DFT results

Crystal	Case	Functional	Remark	Surface stress along the 5.81 Å cell edge (tensile positive) [N/m]	Transverse surface stress (90° to the 5.81 Å cell axis, tensile > 0) [N/m]	Absolute shear surface stress along the 5.81 Å lattice vector [N/m]
free-standing β-Ga2O3 (010) slab (C2/m phase) with 10 cation layers	12.2 × 3.0 × 5.8 Å cell setting, each surface with 2 × (2 N in place of 3 O) per 69 Å² cell	r2SCAN+rVV10	not checked against measurements; it may have no barrier to the lower form; only metastable	-0.31	1.02	0.88